BaNd2MnO5 (I4/mcm) by r²SCAN+U (remark: 4f levels left out) => computed electronic band gap 2.7 eV
BiTlNa₂ (No. 225) by r²SCAN+rVV10 => volumetric mass density 6.99 g cm⁻³, ΔE vs. competing phases -23 meV atom⁻¹, E_coh per atom 2.16 eV per atom